First-principles data

Formula	Symmetry	Case	Theory	Result
LiIrPb2O6	#146	Pt_Li center, 1 in 4	DFT-r2SCAN	a-axis length 5.629 Å; unit-cell edge length c 13.63 Å; average bond length at the dopant site (3 nearest neighbors) 2.090 Å; ΔV/V (per-atom volumes) -0.777 %
MoNi14Ga	#123	-	DFT-r2SCAN	a-axis length 4.990 Å; unit-cell edge length c 7.018 Å